Ag4Bi3InS8 (silver bismuth indium sulfide) [R-3m] / r²SCAN / plasma frequency 0.78 eV / rms Fermi velocity 3.40 ×10⁵ m/s / resistivity times mean free path 318 ×10⁻¹⁶ Ω m² / lowest plasma frequency 0.71 eV / highest plasma frequency 0.81 eV / resistivity times mean free path along best axis 292 ×10⁻¹⁶ Ω m²
Pt-Cu-Au compound PtCu5Au4 [P4/mmm] / r²SCAN / mean Bader charge (Pt) -0.46 e / mean Bader charge (Cu) 0.37 e / mean Bader charge (Au) -0.34 e
AgGa2Se4 [I-4] / HSE / calculated band gap 0.00 eV
MgN2O6 [Pca21] / r²SCAN / electron density of states mass 11 m_e / effective density of conduction states at 300 K 9.1e+20 per cm³ / distance to the next conduction band 0.00 eV / hole density of states mass 31 m_e / effective density of valence states at 300 K 4.3e+21 per cm³ / distance to the next valence band 0.00 eV
Hf-Ti-Rh compound Hf2TiRh [P4/mmm] / r²SCAN / permittivity at 633 nm (ε1) -4.4 / permittivity at 633 nm (ε2) 26
Y2Ni5Si4 (yttrium nickel silicide) [Fmmm] / r²SCAN / reflectance (450 nm) 39 % / reflectance (550 nm) 36 % / reflectance (633 nm) 41 % / reflectance (650 nm) 44 %
CaEr2S4 (calcium erbium sulfide) [Pnma] / r²SCAN / energy of formation -2.43 eV/atom
KSr2OsO5 [Immm] / r²SCAN shifted to the HSE06 gap / refractive index at 589 nm (along a) 2.78 / refractive index at 589 nm (along b) 2.10 / refractive index at 589 nm (along c) 2.16